## Br8CaTl2 (C2/m, no. 12)
r²SCAN+rVV10 results
electron effective mass m*: 0.42 m₀

## Ge3LiSr2 (Fmmm, no. 69)
r2SCAN results
(ρλ)_max (worst transport axis): 157 ×10⁻¹⁶ Ω m²

## Bi2Cl9Na3 (P321, no. 150)
r²SCAN+rVV10 results
volume: 30.2 Å3/atom

## CoPdAu (P4/nmm)
r2SCAN results
magnetisation μ_0M: 0.60 T
spin polarization at the Fermi level: -66 %